{"compound": "elemental silicon-I", "system": "complex formed by a selenium substitutional and a germanium substitutional, charge 0, atom: Ge with 3 Si at 2.36 to 2.37 Å and 1 Se at 2.68 Å, part of the defect", "method": "r2SCAN ΔSCF", "remark": "such values missed their lab check; one k-point can split like atoms by about 0.3 eV", "Ge 2p BE shift due to initial-state effects, relative to the Ge-on-Si defect at q = 0 [eV]": 0.33}
{"compound": "diamond-cubic germanium", "system": "complex formed by hydrogen in an interstitial position and a boron substitutional, at the measured lattice, charge 0, atom: Ge with 1 H at 1.74 Å, 3 Ge at 2.44 Å and 1 B at 3.04 Å, 1.7 Å from the defect", "method": "r2SCAN ΔSCF", "remark": "such values missed their lab check; one k-point can split like atoms by about 0.3 eV", "initial-state component of the germanium 2p XPS chemical shift, referenced to the defect-free host [eV]": 0.62}